[r2SCAN] VW2C3 (space group P63/mmc, no. 194): magnetic moment = 0.00 μB/atom
[HSE06] CaY15NiIn15O48 (space group P1): magnetic moment = 0.00 μB/atom
[PBEsol] Th2Cr2C3 (space group C2/m, no. 12): magnetic moment = 0.00 μB/atom
[r2SCAN+rVV10] Cs3GdF6 (space group Ia-3) (remark: the magnetic order is undecided): magnetic moment = 0.70 μB/atom
[r2SCAN] Al35P36H3 (space group P3m1, no. 156): magnetic moment = 0.00 μB/atom
[r2SCANh] Zr2SiN4 (space group Fd-3m, no. 227): magnetic moment = 0.00 μB/atom
[r2SCAN+rVV10] MgBeInAsTe2 (space group P63mc, no. 186): magnetic moment = 0.00 μB/atom
[r2SCAN] VO (space group Fm-3m): magnetic moment = 0.00 μB/atom
[r2SCAN] K2Na2BaSrO4 (space group P-3m1, no. 164): magnetic moment = 0.00 μB/atom
[r2SCAN+D4] Bi2Sb2Te3 (space group R-3m, no. 166): magnetic moment = 0.00 μB/atom
[r2SCAN+U] Cr8TiSn7As8O48 (space group C2, no. 5) (remark: the magnetic order is undecided): magnetic moment = 0.00 μB/atom
[r2SCAN+rVV10] Pt2Ga3 (space group R-3m, no. 166): magnetic moment = 0.00 μB/atom
[r2SCAN] Zr36Cd15In3N19 (space group P3m1, no. 156): magnetic moment = 0.00 μB/atom
[r2SCAN] Hf4Ni15Sn (space group P4/mmm, no. 123): magnetic moment = 0.00 μB/atom
[r2SCAN] Li8OS3 (space group I4/mmm, no. 139): magnetic moment = 0.00 μB/atom
[r2SCAN] CuVMo3S8 (space group Pnma, no. 62): magnetic moment = 0.00 μB/atom
[r2SCAN] Sc13N15 (space group P4/nmm, no. 129): magnetic moment = 0.00 μB/atom
[r2SCAN] La2Co2Si2I (space group P-4m2): magnetic moment = 0.00 μB/atom
[r2SCAN] Ba4PdPt3Si4 (space group P-6m2, no. 187): magnetic moment = 0.00 μB/atom
[r2SCAN] K2MgSn (space group Cmcm): magnetic moment = 0.00 μB/atom
[r2SCAN+rVV10] MgCO3 (space group Pnma, no. 62): magnetic moment = 0.00 μB/atom
[r2SCAN] Ca2Sc5As5S2 (space group I4/mmm): magnetic moment = 0.00 μB/atom
[r2SCAN] ScHf5Pd16Si7 (space group I4mm, no. 107): magnetic moment = 0.00 μB/atom
[r2SCAN] LiHgAl3Si3O12 (space group P-3): magnetic moment = 0.00 μB/atom
[r2SCAN+U] CaCo3As8O16 (space group P-4b2, no. 117): magnetic moment = 0.00 μB/atom
[HSE06] Cs11TlBi4O12 (space group R3, no. 146): magnetic moment = 0.00 μB/atom
[r2SCAN+rVV10] Ra3Pb6Te2Se7 (space group P-31m, no. 162): magnetic moment = 0.00 μB/atom
[r2SCAN] Bi4Co6O19 (space group I23): magnetic moment = 0.28 μB/atom
[r2SCANh] NaTl7U2O10 (space group P1, no. 1): magnetic moment = 0.00 μB/atom
[HSEsol] CrVO4-type InPO4: magnetic moment = 0.00 μB/atom
[r2SCAN] Cu2Mg3GeO6 (space group C2/m, no. 12): magnetic moment = 0.00 μB/atom
[r2SCAN] Sc6Nb3C8 (space group P1, no. 1) (remark: the magnetic order is undecided): magnetic moment = 0.06 μB/atom